NaIBr2 (R-3m) by r2SCAN+rVV10 → calculated Kane energy parameter of the lowest vertical band-to-band transition 0.00 eV
LiPS4 (C2/m), gap: HSE06, wavelength: 589, thickness: 500 by r2SCAN+rVV10 → calculated Kane energy parameter of the lowest vertical band-to-band transition 0.01 eV
BiSBr (P3m1) by r2SCAN+rVV10 → calculated Kane energy parameter of the lowest vertical band-to-band transition 0.51 eV, calculated absorption onset relative to the band gap 0.10 eV
sodium calcium niobium sulfide (NaCaNbS4) (Pnma) by r2SCAN+rVV10 → calculated Kane energy parameter of the lowest vertical band-to-band transition 0.04 eV
Hg4 Se6 Si1 (Cc) by r2SCAN+rVV10 → calculated Kane energy parameter of the lowest vertical band-to-band transition 1.92 eV
InGa3Se4 (R3m) by r2SCAN+rVV10 → calculated Kane energy parameter of the lowest vertical band-to-band transition 2.73 eV
cesium tin bromide (Cs3Sn2Br9) (P3m1) by r2SCAN+rVV10 → calculated Kane energy parameter of the lowest vertical band-to-band transition 1.23 eV
AgAlSe2 (P-4m2) by r2SCAN+rVV10 → calculated Kane energy parameter of the lowest vertical band-to-band transition 3.90 eV, calculated absorption onset relative to the band gap 0.10 eV
ordered Mg0.75Zn0.25O (I4/mmm), gap: HSE06, wavelength: 589, thickness: 500 by r²SCAN → calculated Kane energy parameter of the lowest vertical band-to-band transition 10.41 eV
lithium indium phosphide (LiIn2P2) (R-3m) by r2SCAN+rVV10 → calculated Kane energy parameter of the lowest vertical band-to-band transition 3.13 eV, calculated absorption onset relative to the band gap 0.33 eV
BeCN2 (I-4m2), gap: HSE06, wavelength: 589, thickness: 500 by r²SCAN → calculated Kane energy parameter of the lowest vertical band-to-band transition 0.03 eV
rubidium copper tantalum sulfide (RbCu2TaS4) (Pbcm) by r²SCAN → calculated Kane energy parameter of the lowest vertical band-to-band transition 0.00 eV
CaTiGeO5 (P21/c) by r²SCAN → calculated Kane energy parameter of the lowest vertical band-to-band transition 0.38 eV
lithium niobium oxide (LiNbO2) (P63/mmc) by r²SCAN → calculated Kane energy parameter of the lowest vertical band-to-band transition 2.96 eV
barium copper indium sulfide (BaCuInS3) (Cmcm) by r²SCAN → calculated Kane energy parameter of the lowest vertical band-to-band transition 0.24 eV
K4 S6 Si1 Ti1 (Cm), gap: HSE06, wavelength: 589, thickness: 500 by r²SCAN → calculated Kane energy parameter of the lowest vertical band-to-band transition 0.01 eV
Br1 O1 Rb3 (Pm-3m) by r2SCAN+rVV10 → calculated Kane energy parameter of the lowest vertical band-to-band transition 0.41 eV, calculated absorption onset relative to the band gap 0.19 eV
intermetallic MgTi2Rh2Sn2 (I-42d), gap: G0W0, wavelength: 589, thickness: 30 by r²SCAN → calculated Kane energy parameter of the lowest vertical band-to-band transition 0.01 eV
SnSe2 (P42/nmc) by r2SCAN+rVV10 → calculated Kane energy parameter of the lowest vertical band-to-band transition 2.43 eV, calculated absorption onset relative to the band gap 0.17 eV
2H-LiNbSe2 (P63/mmc) by r2SCAN+rVV10 → calculated Kane energy parameter of the lowest vertical band-to-band transition 2.64 eV
beryllium tungsten oxide (BeWO4) (I41/amd) by r²SCAN → calculated Kane energy parameter of the lowest vertical band-to-band transition 0.11 eV
intermetallic MgTi2Ir2Sn2 (I-42d) by r²SCAN → calculated Kane energy parameter of the lowest vertical band-to-band transition 0.01 eV
Ge1 Hf1 Se1 Te2 (P21/m), gap: G0W0, wavelength: 1064, thickness: 500 by r2SCAN+rVV10 → calculated Kane energy parameter of the lowest vertical band-to-band transition 0.10 eV
potassium copper gold arsenide (K3CuAu2As2) (C2/m), gap: HSE06, wavelength: 589, thickness: 500 by r²SCAN → calculated Kane energy parameter of the lowest vertical band-to-band transition 1.44 eV